We ran binary-encounter-Bethe (BEB) theory on Hartree-Fock orbitals with an ωB97M-V threshold on gaseous BI (name: boron monoiodide) (remark: not checked against measurements) and found that its maximum total electron-impact ionization cross section is 7.33 Å² and its peak position of the electron-impact ionization cross section is 55 eV.
When the tin–tantalum neutral-atom pair in isolation (state: lowest found, energy reference: free atoms) is calculated with scalar-relativistic Hartree-Fock (remark: not checked against measurements), the interaction energy at a separation of 0.9 Å is 444.2 eV and the interaction energy at a separation of 1 Å is 282.6 eV.
We ran RPBE + Boltzmann transport on NbRh3 in Pm-3m (remark: the same calculation in r2SCAN missed its lab check) and found that its phonon contribution to the electrical resistivity at 295 K is 9.60 μΩ-cm, its phonon contribution to the electrical resistivity at 373 K is 12.4 μΩ-cm and its phonon contribution to the electrical resistivity at 673 K is 23.0 μΩ-cm.
When BH2Cl adsorbed on W(110) is calculated with rev-vdW-DF2, the change in zero-point vibrational energy (ZPVE) upon adsorption is 0.03 eV, the net charge of the adsorbed species by Bader analysis is -0.78 e, the work function change upon adsorption at one adsorbate per 1.14 nm² is -0.18 eV and the highest-frequency harmonic mode of the adsorbate is 1967 1/cm.
We ran ωB97M-V//r²SCAN+rVV10 on tetraisopropoxohafnium adsorbed on a full inhibitor layer of acetylacetone (enol) (bound by Hacac + NH2* → C5H7O2* + NH3; 3.4 per nm²) on a-Si3N4 surface bearing 4.3 NH2 groups and 4.3 NH groups per nm² (surface cell area 1.16 nm²) (remark: not checked against measurements; crowded by its periodic images; one patch of a glass that a learned potential made; the slab has a lower form) and found that its molecular E_ads, negative for exothermic adsorption is -1.47 eV.
When the gas-phase DEA reaction NbFCl3 + e⁻ → NbCl3⁻ + F is calculated with r²SCAN-D4//ωB97X-D3(BJ) (remark: not checked against measurements), the thermochemical threshold at 0 K is 3.68 eV.
We ran RPBE on the Σ41 (443)[1-10] symmetric tilt grain boundary in bcc Ta (remark: the same calculation in r2SCAN missed its lab check; may depend on the cell's size) and found that its grain boundary energy is 1.318 J/m^2.
We ran detailed balance with unit sticking on r²SCAN+rVV10//rev-vdW-DF2 on CH3CHO adsorbed on Ni/Si-terminated NiSi(111) (remark: the same calculation in rev-vdW-DF2 missed its lab check on binding energies) and found that its log10 of the desorption rate constant in s⁻¹ at 200 °C is -5.3, its log10 of the desorption rate constant in s⁻¹ at 300 °C is -1.3 and its log10 of the desorption rate constant in s⁻¹ at 400 °C is 1.5.